DD-r²SCANH with spin-orbit coupling gives CuBeGaSe3 (P2_1, No. 4) a calculated E_gap of 2.38 eV. DFT-HSE06 gives K5AuSe2 (I4/mcm) a calculated E_gap of 0.00 eV. DFT-HSE06 predicts that LiB26N26 (P-3) has a calculated E_gap of 1.50 eV. DFT-HSE06 predicts that AgAu2Sc3O6 (Cmcm, No. 63) has a calculated E_gap of 3.15 eV. Measurements on MgTe (P63mc) find a band gap of 3.49 eV (β, wurtzite, direct). DFT-HSE06 gives wurtzite MgTe (P63mc) a calculated E_gap of 3.30 eV. r²SCANh gives InCrNbO7 (P-3, No. 147) a calculated E_gap of 3.20 eV. DFT-HSE06 gives Ge2Si11 (Pnma, No. 62) a calculated E_gap of 1.26 eV. DFT-HSE06 gives Sr2Bi2O5 (P-3, No. 147) a calculated E_gap of 3.38 eV. DFT-HSE06 predicts that BaSr2BiBr3 (P4/mmm, No. 123) has a calculated E_gap of 1.68 eV. DFT-HSE06 predicts that PtMoO4 (C2/c, No. 15) has a calculated E_gap of 2.69 eV. DFT-HSE06 gives BaCu2TiS4 (P3_121, No. 152) a calculated E_gap of 2.28 eV. DFT-HSE06 gives ZnCoS2 (I-42d, No. 122) a calculated E_gap of 3.18 eV. DFT-HSE06 gives MgSc3ZrN5 (Cm, No. 8) a calculated E_gap of 1.37 eV. DFT-HSE06 predicts that Rb4Y2ZnHfO8 (Cmce, No. 64) has a calculated E_gap of 4.65 eV. DFT-HSE06 gives SnIrCl5 (P2_1, No. 4) a calculated E_gap of 3.33 eV. DFT-r2SCAN gives Sn2(AsO4)(PO4)(OH)2·2H2O (P1, No. 1) a calculated E_gap of 4.00 eV.